tetragonal Ni9MnV2 (P4/mmm, #123) by r²SCAN => 11 component of the elastic stiffness tensor in Voigt notation 314 GPa, 12 component of the elastic stiffness tensor in Voigt notation 171 GPa, 13 component of the elastic stiffness tensor in Voigt notation 172 GPa, 33 component of the elastic stiffness tensor in Voigt notation 308 GPa, 44 component of the elastic stiffness tensor in Voigt notation 143 GPa, 66 component of the elastic stiffness tensor in Voigt notation 148 GPa
monoclinic orthophosphoric acid (P2_1/c, #14) by r2SCAN+rVV10 => 44 component of the elastic stiffness tensor in Voigt notation 16.6 GPa, 55 component of the elastic stiffness tensor in Voigt notation 17.0 GPa, 66 component of the elastic stiffness tensor in Voigt notation 11.9 GPa, 15 component of the elastic stiffness tensor in Voigt notation 6.4 GPa, 25 component of the elastic stiffness tensor in Voigt notation -0.5 GPa, 35 component of the elastic stiffness tensor in Voigt notation 6.5 GPa
tetragonal Au4La2GeSi3 (P-4m2, #115) by r²SCAN => 11 component of the elastic stiffness tensor in Voigt notation 155 GPa, 12 component of the elastic stiffness tensor in Voigt notation 86.2 GPa, 13 component of the elastic stiffness tensor in Voigt notation 94.8 GPa, 33 component of the elastic stiffness tensor in Voigt notation 155 GPa, 44 component of the elastic stiffness tensor in Voigt notation 50.5 GPa, 66 component of the elastic stiffness tensor in Voigt notation 43.5 GPa
orthorhombic Ga2CrSb2 (Ibam, #72) by r²SCAN => 44 component of the elastic stiffness tensor in Voigt notation 46.5 GPa, 55 component of the elastic stiffness tensor in Voigt notation 42.7 GPa, 66 component of the elastic stiffness tensor in Voigt notation 63.1 GPa
orthorhombic InZnCuNb (Pmmm, #47) by r²SCAN => 44 component of the elastic stiffness tensor in Voigt notation 94.8 GPa, 55 component of the elastic stiffness tensor in Voigt notation 75.9 GPa, 66 component of the elastic stiffness tensor in Voigt notation 89.7 GPa
cubic MnZn3Se4 (P-43m, #215) by r²SCAN => 11 component of the elastic stiffness tensor in Voigt notation 82.3 GPa, 12 component of the elastic stiffness tensor in Voigt notation 51.1 GPa, 44 component of the elastic stiffness tensor in Voigt notation 34.1 GPa
monoclinic scandium sesquiselenide (C2/c, #15) by r²SCAN => 11 component of the elastic stiffness tensor in Voigt notation 83.3 GPa, 12 component of the elastic stiffness tensor in Voigt notation 27.6 GPa, 13 component of the elastic stiffness tensor in Voigt notation 29.0 GPa, 22 component of the elastic stiffness tensor in Voigt notation 111 GPa, 23 component of the elastic stiffness tensor in Voigt notation 39.4 GPa, 33 component of the elastic stiffness tensor in Voigt notation 114 GPa
monoclinic CuSrP2O7 (P2_1/c, #14) by r²SCAN => 46 component of the elastic stiffness tensor in Voigt notation -17.4 GPa
Sc3Co2Ru (P4/mmm) by r²SCAN => 11 component of the elastic stiffness tensor in Voigt notation 220 GPa, 12 component of the elastic stiffness tensor in Voigt notation 55.7 GPa, 13 component of the elastic stiffness tensor in Voigt notation 59.0 GPa, 33 component of the elastic stiffness tensor in Voigt notation 223 GPa, 44 component of the elastic stiffness tensor in Voigt notation 52.4 GPa, 66 component of the elastic stiffness tensor in Voigt notation 59.9 GPa
monoclinic VNiSe4 (Cm, #8) by r2SCAN+rVV10 => 11 component of the elastic stiffness tensor in Voigt notation 43.0 GPa, 12 component of the elastic stiffness tensor in Voigt notation 29.5 GPa, 13 component of the elastic stiffness tensor in Voigt notation 30.6 GPa, 22 component of the elastic stiffness tensor in Voigt notation 114 GPa, 23 component of the elastic stiffness tensor in Voigt notation 22.3 GPa, 33 component of the elastic stiffness tensor in Voigt notation 89.5 GPa
orthorhombic CdLi2SiO4 (Pnma, #62) by r²SCAN => 11 component of the elastic stiffness tensor in Voigt notation 108 GPa, 12 component of the elastic stiffness tensor in Voigt notation 82.1 GPa, 13 component of the elastic stiffness tensor in Voigt notation 42.1 GPa, 22 component of the elastic stiffness tensor in Voigt notation 203 GPa, 23 component of the elastic stiffness tensor in Voigt notation 79.7 GPa, 33 component of the elastic stiffness tensor in Voigt notation 147 GPa
monoclinic CoNb2P (P2_1/m, #11) by r²SCAN => 46 component of the elastic stiffness tensor in Voigt notation 11.8 GPa
orthorhombic Ni3Sc2B6 (Cmmm, #65) by r²SCAN => 44 component of the elastic stiffness tensor in Voigt notation 147 GPa, 55 component of the elastic stiffness tensor in Voigt notation 168 GPa, 66 component of the elastic stiffness tensor in Voigt notation 132 GPa
monoclinic C8H10Ag2N6O4S (C2/c, #15) by r2SCAN+rVV10 => 46 component of the elastic stiffness tensor in Voigt notation 3.8 GPa
Ti3Ga2O (P4132) by r²SCAN => 11 component of the elastic stiffness tensor in Voigt notation 315 GPa, 12 component of the elastic stiffness tensor in Voigt notation 88.6 GPa, 44 component of the elastic stiffness tensor in Voigt notation 101 GPa
Ti2CrNiRh2Al2 (P-4m2) by r²SCAN => 11 component of the elastic stiffness tensor in Voigt notation 309 GPa, 12 component of the elastic stiffness tensor in Voigt notation 73.6 GPa, 13 component of the elastic stiffness tensor in Voigt notation 143 GPa, 33 component of the elastic stiffness tensor in Voigt notation 224 GPa, 44 component of the elastic stiffness tensor in Voigt notation 119 GPa, 66 component of the elastic stiffness tensor in Voigt notation 47.5 GPa
rhombohedral Zn8NbHf3 (R3m, #160) by r²SCAN => 11 component of the elastic stiffness tensor in Voigt notation 232 GPa, 12 component of the elastic stiffness tensor in Voigt notation 82.2 GPa, 13 component of the elastic stiffness tensor in Voigt notation 76.7 GPa, 33 component of the elastic stiffness tensor in Voigt notation 231 GPa, 44 component of the elastic stiffness tensor in Voigt notation 73.3 GPa, 14 component of the elastic stiffness tensor in Voigt notation 3.2 GPa
orthorhombic ZnPd3Ba4 (Pmm2, #25) by r²SCAN => 44 component of the elastic stiffness tensor in Voigt notation 11.2 GPa, 55 component of the elastic stiffness tensor in Voigt notation 12.7 GPa, 66 component of the elastic stiffness tensor in Voigt notation 14.3 GPa
C4H12AgNS5 (Cc) by r2SCAN+rVV10 => 11 component of the elastic stiffness tensor in Voigt notation 20.3 GPa, 12 component of the elastic stiffness tensor in Voigt notation 7.8 GPa, 13 component of the elastic stiffness tensor in Voigt notation 10.2 GPa, 22 component of the elastic stiffness tensor in Voigt notation 18.3 GPa, 23 component of the elastic stiffness tensor in Voigt notation 10.7 GPa, 33 component of the elastic stiffness tensor in Voigt notation 16.1 GPa
monoclinic CuSbP2O8 (P2_1/m, #11) by r²SCAN => 44 component of the elastic stiffness tensor in Voigt notation 35.7 GPa, 55 component of the elastic stiffness tensor in Voigt notation 33.1 GPa, 66 component of the elastic stiffness tensor in Voigt notation 22.6 GPa, 15 component of the elastic stiffness tensor in Voigt notation -0.6 GPa, 25 component of the elastic stiffness tensor in Voigt notation 14.6 GPa, 35 component of the elastic stiffness tensor in Voigt notation 15.2 GPa
monoclinic Rh5La7 (C2/m, #12) by r²SCAN => 44 component of the elastic stiffness tensor in Voigt notation 6.9 GPa, 55 component of the elastic stiffness tensor in Voigt notation 18.0 GPa, 66 component of the elastic stiffness tensor in Voigt notation 23.8 GPa, 15 component of the elastic stiffness tensor in Voigt notation -1.1 GPa, 25 component of the elastic stiffness tensor in Voigt notation -0.4 GPa, 35 component of the elastic stiffness tensor in Voigt notation 2.9 GPa
monoclinic C8H6O5Pb (P2_1/c, #14) by r2SCAN+rVV10 => 46 component of the elastic stiffness tensor in Voigt notation -3.6 GPa
monoclinic VMnF5 (C2/c, #15) by r2SCAN+U => 11 component of the elastic stiffness tensor in Voigt notation 195 GPa, 12 component of the elastic stiffness tensor in Voigt notation 24.4 GPa, 13 component of the elastic stiffness tensor in Voigt notation 67.6 GPa, 22 component of the elastic stiffness tensor in Voigt notation 165 GPa, 23 component of the elastic stiffness tensor in Voigt notation 57.8 GPa, 33 component of the elastic stiffness tensor in Voigt notation 129 GPa
monoclinic PdNb2Se2S4 (C2/m, #12) by r2SCAN+rVV10 => 11 component of the elastic stiffness tensor in Voigt notation 40.5 GPa, 12 component of the elastic stiffness tensor in Voigt notation 13.2 GPa, 13 component of the elastic stiffness tensor in Voigt notation 22.8 GPa, 22 component of the elastic stiffness tensor in Voigt notation 159 GPa, 23 component of the elastic stiffness tensor in Voigt notation 25.7 GPa, 33 component of the elastic stiffness tensor in Voigt notation 155 GPa
triclinic FeSi4P4 (P1, #1) by r²SCAN => 24 component of the elastic stiffness tensor in Voigt notation 31.6 GPa, 25 component of the elastic stiffness tensor in Voigt notation -13.1 GPa, 26 component of the elastic stiffness tensor in Voigt notation -7.3 GPa, 34 component of the elastic stiffness tensor in Voigt notation -14.2 GPa, 35 component of the elastic stiffness tensor in Voigt notation 12.1 GPa, 36 component of the elastic stiffness tensor in Voigt notation 3.1 GPa
triclinic C7H8CuIN2O2 (P-1, #2) by r2SCAN+rVV10 => 24 component of the elastic stiffness tensor in Voigt notation -16.3 GPa, 25 component of the elastic stiffness tensor in Voigt notation 5.1 GPa, 26 component of the elastic stiffness tensor in Voigt notation -8.3 GPa, 34 component of the elastic stiffness tensor in Voigt notation -6.9 GPa, 35 component of the elastic stiffness tensor in Voigt notation -3.8 GPa, 36 component of the elastic stiffness tensor in Voigt notation -0.5 GPa
monoclinic Nb2TaS6 (C2/m, #12) by r2SCAN+rVV10 => 46 component of the elastic stiffness tensor in Voigt notation 28.8 GPa
BaPtSn (P213) by r²SCAN => 11 component of the elastic stiffness tensor in Voigt notation 77.9 GPa, 12 component of the elastic stiffness tensor in Voigt notation 47.1 GPa, 44 component of the elastic stiffness tensor in Voigt notation 19.3 GPa
monoclinic PaSr2Tl3S6 (C2/m, #12) by r2SCAN+rVV10 => 46 component of the elastic stiffness tensor in Voigt notation 9.5 GPa
monoclinic C4H8ErNO8 (P2_1, #4) by r2SCAN+rVV10 => 46 component of the elastic stiffness tensor in Voigt notation 6.9 GPa
RbCoF4 (P-1) by r2SCAN+U => 44 component of the elastic stiffness tensor in Voigt notation 14.2 GPa, 55 component of the elastic stiffness tensor in Voigt notation 14.0 GPa, 66 component of the elastic stiffness tensor in Voigt notation 10.7 GPa, 14 component of the elastic stiffness tensor in Voigt notation -6.6 GPa, 15 component of the elastic stiffness tensor in Voigt notation 4.5 GPa, 16 component of the elastic stiffness tensor in Voigt notation -2.7 GPa
Mg3NiIr2In3 (P-62m) by r²SCAN => 11 component of the elastic stiffness tensor in Voigt notation 185 GPa, 12 component of the elastic stiffness tensor in Voigt notation 99.5 GPa, 13 component of the elastic stiffness tensor in Voigt notation 75.8 GPa, 33 component of the elastic stiffness tensor in Voigt notation 136 GPa, 44 component of the elastic stiffness tensor in Voigt notation 47.8 GPa